DFT results

Calculations on Na2Rh2ZrO6 (C2/m) with DFT-r2SCAN yield a b-axis electron effective mass of 1.6 m0, an electron effective mass at 13° from [10−1] of 1.6 m0 and an electron effective mass at 6° from [101] of 4.8 m0. Calculations on orthorhombic BaIn2La2Se7 (Pbam, no. 55) with r²SCAN+rVV10 yield an electron m* (∥ c) of 0.16 m0, a b-axis electron effective mass of 0.22 m0 and an electron effective mass along the a axis of 0.24 m0.